- short-circuited RuO2(100)/Hf0.5Zr0.5O2(001)/RuO2(100) capacitor with a polar Pca2_1 film and O-terminated electrodes, 10 cation planes thick, ordered alloy, rutile RuO2 strained to fit the film, abrupt single-domain model, polarization counted from cubic fluorite, planes counted from the interface that the polarization points away from: r2SCAN+rVV10 (remark: not checked against measurements) density of states at the Fermi level in cation plane 1 0.056 per eV per cation, density of states at the Fermi level in cation plane 2 0.0034 per eV per cation, density of states at the Fermi level in cation plane 3 0.00042 per eV per cation, density of states at the Fermi level in cation plane 4 2.9e-05 per eV per cation, density of states at the Fermi level in cation plane 5 2.5e-06 per eV per cation, density of states at the Fermi level in cation plane 6 1.1e-06 per eV per cation
- a shorted capacitor of wurtzite AlN (0001) between W(110) electrodes, 8 cation planes thick, bcc W strained to fit the film, abrupt single-domain model, polarized from bottom to top, with one N vacancy in the outermost layer at the bottom interface, one per 42 Å², neutral cell, planes counted from the interface that the polarization points away from: r2SCAN+rVV10 (remark: not checked against measurements) density of states at the Fermi level in cation plane 1 0.022 per eV per cation, density of states at the Fermi level in cation plane 2 0.0010 per eV per cation, density of states at the Fermi level in cation plane 3 0.00011 per eV per cation, density of states at the Fermi level in cation plane 4 1.4e-05 per eV per cation, density of states at the Fermi level in cation plane 5 4.5e-05 per eV per cation, density of states at the Fermi level in cation plane 6 0.00056 per eV per cation
- (001)-oriented polar orthorhombic ZrO2 (space group Pca2_1) between short-circuited (110)-oriented molybdenum electrodes, 8 cation planes thick, bcc Mo strained to fit the film, abrupt single-domain model, polarization counted from cubic fluorite, polarized from bottom to top, with one O moved from the film's outermost layer into the electrode at the bottom interface, one per 80 Å², neutral cell, planes counted from the interface that the polarization points away from: r2SCAN+rVV10 (remark: not checked against measurements) density of states at the Fermi level in cation plane 1 0.11 per eV per cation, density of states at the Fermi level in cation plane 2 0.0071 per eV per cation, density of states at the Fermi level in cation plane 3 0.00039 per eV per cation, density of states at the Fermi level in cation plane 4 4e-05 per eV per cation, density of states at the Fermi level in cation plane 5 5.3e-05 per eV per cation, density of states at the Fermi level in cation plane 6 0.00071 per eV per cation
- shorted capacitor of tetragonal (P4mm) PbZr0.5Ti0.5O3 (001) between Ru(0001) electrodes, 11 cation planes thick, ending in (Zr,Ti)O2, ordered alloy, hcp Ru strained to fit the film, abrupt single-domain model, planes counted from the interface that the polarization points away from: r2SCAN+rVV10 (remark: not checked against measurements) density of states at the Fermi level in cation plane 1 0.069 per eV per cation, density of states at the Fermi level in cation plane 2 0.0045 per eV per cation, density of states at the Fermi level in cation plane 3 0.0024 per eV per cation, density of states at the Fermi level in cation plane 4 0.00015 per eV per cation, density of states at the Fermi level in cation plane 5 0.00011 per eV per cation, density of states at the Fermi level in cation plane 6 2.5e-05 per eV per cation